Calculated properties

Ca$_2$Pt$_2$Zn$_3$ (C2/m, monoclinic) by r²SCAN => Ca 3d PDOS at E$_F$ (states/eV/Ca atom) 0.42, Pt 5d PDOS at E$_F$ (states/eV/Pt atom) 0.18, Zn 3d PDOS at E$_F$ (states/eV/Zn atom) 0.009